## exchange reaction WOF$_{4}$(g) + SiCl(CH$_{3}$)$_{3}$(g) → WOClF$_{3}$(g) + SiF(CH$_{3}$)$_{3}$(g)
ωB97M-V//ωB97X-D3(BJ) results
remark: not checked against measurements
298 K reaction enthalpy: -11.9 kJ mol⁻¹
Gibbs free energy of reaction at 100 °C and 1 bar: -16.5 kJ mol⁻¹
Gibbs free energy of reaction at 200 °C and 1 bar: -17.6 kJ mol⁻¹
Gibbs free energy of reaction at 300 °C and 1 bar: -18.7 kJ mol⁻¹
Gibbs free energy of reaction at 400 °C and 1 bar: -19.8 kJ mol⁻¹

## gas-phase protolysis NiCp(NO) + CH$_{3}$OH → Ni(CH$_{3}$O)(NO) + CpH
r2SCAN-D4//ωB97X-D3(BJ) results
remark: the same calculation in ωB97M-V missed its lab check on transition metals' reaction enthalpies; spin-contaminated
298 K reaction enthalpy: 129.0 kJ mol⁻¹